Formula & Space group & observed & Functional & Result \\
\hline
MoYB4 & #55 & - & r2SCAN & density 5.96 g/cm^3; signed distance to the hull of all other phases (positive above) -41 meV atom⁻¹; E_coh per atom 6.43 eV per atom \\
Sn2ZnBaSe6 & #1 & - & r2SCAN+rVV10 & density 5.30 g/cm^3; signed distance to the hull of all other phases (positive above) 42 meV atom⁻¹; E_coh per atom 3.60 eV per atom \\
SbF3 (antimony trifluoride) & #198 & SbF3 (orthorhombic, Ama2): density = 4.379 g/cm³ (294 K) & r2SCAN+D4 & density 4.16 g/cm^3; signed distance to the hull of all other phases (positive above) 60 meV atom⁻¹ \\
TaHf2B6 & #191 & - & PBE & density 11.48 g/cm^3; DOS at the Fermi level 0.19 per eV per atom \\